Calculated properties

Formula; Symmetry; Case; Functional; Result
ZnSc2GeO6; R3; +3.6% shear, axes [11-20] and [1-100]; SevenNet-l3i5 (machine-learned potential); "strain energy 3.741 meV/atom; τ_shear 2.877 GPa"
CsK2InCl6; R3; +2% biaxial strain in the (0001) plane, other dimensions held; LDA; "strain energy 3.934 meV/atom; average of the two in-plane principal stresses (tension taken as positive) 0.977 GPa"
Ga2NAs; P-4m2; +3% shear strain between [110] and [001]; PET-OMat-S (machine-learned potential); "strain energy 3.094 meV/atom; τ_shear 1.911 GPa"
Hg4Cd2STe5; P3m1; uniaxial [1-100] strain of +1%; Stillinger-Weber (force field); "strain energy 0.488 meV/atom; tension-positive uniaxial stress 0.490 GPa"
Mg4SeTe3; I-42m; (001) in-plane biaxial strain of +0.8%; PBEsol; "strain energy 0.412 meV/atom; average of the two in-plane principal stresses (tension taken as positive) 0.266 GPa"
Al2CuNiCo; P3m1; +3% shear, axes [0001] and [1-100]; EAM (force field); "strain energy 0.922 meV/atom; τ_shear 0.668 GPa"
ZnCdSe2; P-4m2; (001) in-plane biaxial strain of +1%; LDA; "strain energy 0.951 meV/atom; average of the two in-plane principal stresses (tension taken as positive) 0.621 GPa"
In2AlCo4Ge; Pmmm; (001) in-plane biaxial strain of +3%; CHGNet 0.3.0 (machine-learned potential); "strain energy 14.11 meV/atom; average of the two in-plane principal stresses (tension taken as positive) 5.163 GPa"
HgCd3S2Se2; R3m; +2.25% shear, axes [0001] and [11-20]; LDA; "strain energy 0.589 meV/atom; τ_shear 0.322 GPa"
Zn3CuTe4; P-43m; (110) in-plane biaxial strain of +2%; HSE06; "strain energy 4.178 meV/atom; average of the two in-plane principal stresses (tension taken as positive) 1.062 GPa"
PtS; P4_2/m; (001) in-plane biaxial strain of -1.5%; PBEsol; "strain energy 6.069 meV/atom; average of the two in-plane principal stresses (tension taken as positive) -3.913 GPa"
Mg2STe; R3m; +4.5% shear, axes [1-100] and [0001]; PBEsol; "strain energy 1.875 meV/atom; τ_shear 0.492 GPa"
zinc-blende BeS; F-43m; (110) plane strained biaxially by +2%, remaining dimensions unchanged; PBEsol; "strain energy 7.694 meV/atom; average of the two in-plane principal stresses (tension taken as positive) 4.514 GPa"
hexagonal LiO; P6_3/mmc; (11-20) in-plane biaxial strain of +1%; PBEsol; "strain energy 0.839 meV/atom; average of the two in-plane principal stresses (tension taken as positive) 1.645 GPa"
ilmenite-type SnZnO3; R-3; (0001) in-plane biaxial strain of +1.5%; rigid-ion Morse (force field); "strain energy 5.375 meV/atom; average of the two in-plane principal stresses (tension taken as positive) 4.981 GPa"
O1-NiO2; P-3m1; +0.75% uniaxial strain along [1-100]; LDA; "strain energy 0.505 meV/atom; tension-positive uniaxial stress 2.508 GPa"
AlTiRu; I4mm; +2.25% shear, axes [110] and [001]; SevenNet-l3i5 (machine-learned potential); "strain energy 0.803 meV/atom; τ_shear 0.821 GPa"
PbSi2CGe2; P3m1; +2% biaxial strain in the (11-20) plane; HISS; "strain energy 10.71 meV/atom; average of the two in-plane principal stresses (tension taken as positive) 4.193 GPa"
ZnSr2O2Br2; C2/m; (100) in-plane biaxial strain of -0.5%; LDA; "strain energy 0.260 meV/atom; average of the two in-plane principal stresses (tension taken as positive) -0.419 GPa"
delafossite AgInO2; R-3m; -0.8% biaxial strain in the (11-20) plane; r2SCAN-L; "strain energy 1.779 meV/atom; average of the two in-plane principal stresses (tension taken as positive) -1.988 GPa"
rutile SnO2; P42/mnm; +1.6% uniaxial strain along [110], other dimensions held; PBEsol; "strain energy 3.600 meV/atom; tension-positive uniaxial stress 5.788 GPa"
chalcopyrite SnZnSb2; -; (110) in-plane biaxial strain of +1.5%; optB88-vdW; "strain energy 3.601 meV/atom; average of the two in-plane principal stresses (tension taken as positive) 1.212 GPa"
NbPO5; P4/nmm; +0.8% biaxial strain in the (100) plane; PBEsol; "strain energy 1.139 meV/atom; average of the two in-plane principal stresses (tension taken as positive) 1.843 GPa"
SiGe; P4322; +2.4% uniaxial strain along [001]; PBEsol; "strain energy 4.169 meV/atom; tension-positive uniaxial stress 2.668 GPa"
wurtzite ZnSe; P6_3mc; +3.6% shear, axes [11-20] and [1-100]; Stillinger-Weber (force field); "strain energy 2.550 meV/atom; τ_shear 1.011 GPa"
RhAgRb2H6; P-3m1; (0001) plane strained biaxially by -4.5%, remaining dimensions unchanged; optB88-vdW; "strain energy 11.34 meV/atom; average of the two in-plane principal stresses (tension taken as positive) -2.766 GPa"
In2Sc2YN5; R-3m; (0001) plane strained biaxially by -2.25%, remaining dimensions unchanged; PET-OMAD-S+D3(BJ) (machine-learned potential); "strain energy 19.22 meV/atom; average of the two in-plane principal stresses (tension taken as positive) -11.98 GPa"
Zn3CdSe3Te; Pmm2; uniaxial [010] strain of -1.2%; PBEsol; "strain energy 0.753 meV/atom; tension-positive uniaxial stress -0.804 GPa"
Tl3TeBr; C2/m; (100) in-plane biaxial strain of -1.5%; SevenNet-l3i5 (machine-learned potential); "strain energy 0.831 meV/atom; average of the two in-plane principal stresses (tension taken as positive) -0.231 GPa"
MgCs2H4; I4/mmm; (100) in-plane biaxial strain of +1.2%; r2SCAN; "strain energy 0.579 meV/atom; average of the two in-plane principal stresses (tension taken as positive) 0.385 GPa"
GaMg2PN4; Pmn2_1; (001) in-plane biaxial strain of +1.6%; PBEsol; "strain energy 5.834 meV/atom; average of the two in-plane principal stresses (tension taken as positive) 5.157 GPa"
Li3Ti3Ir3SnSi2; Imm2; +2.25% biaxial strain in the (100) plane; r2SCAN; "strain energy 14.45 meV/atom; average of the two in-plane principal stresses (tension taken as positive) 7.034 GPa"